{"compound": "orthorhombic Pb2Sr3Ra", "space_group": "No. 26", "method": "r2SCAN meta-GGA", "mean Bader basin volume (Ra) [Å³]": 39.4, "mean Bader basin volume (Sr) [Å³]": 25.3, "mean Bader basin volume (Pb) [Å³]": 68.3}
{"compound": "monoclinic TbHP4O12", "space_group": "No. 14", "method": "HSE06 hybrid DFT", "remark": "4f levels left out", "calculated band gap [eV]": 7.71}